Calculated properties

Crystal  System  Theory  Remark  Length of the reacting H–C bond in the transition-state structure [Å]  Length of the reacting Ru–O bond in the transition-state structure [Å]  Length of the reacting O–H bond in the transition-state structure [Å]  Reacting Ru-C distance at the transition state, shortest of 5 [Å]  TS Ru–C distance (reacting, longest of 5) [Å]
amorphous SiO2 film surface with an areal OH density of 4.1/nm²  reaction O-H* + Ru(EtCp)(dmpd) → O-Ru(EtCp)* + Hdmpd (Ru(EtCp)(dmpd) = (2,4-dimethylpentadienyl)(ethylcyclopentadienyl)ruthenium) at a full inhibitor layer of (dimethylamino)trimethylsilane (bound by SiMe3(NMe2) + H* → SiC3H9* + C2H7N; 2.8 per nm²), less one molecule per cell,, 1.45 nm² surface unit cell  r2SCAN+rVV10  one patch of a glass that a learned potential made; the slab has a lower form  1.49  2.24  1.15  2.15  3.47